PET-MAD-S 1.6 (machine-learned potential) predicts that orthorhombic Zr4SiC2 (Cmcm) has a mean atomic volume of 16.2 Å^3/atom.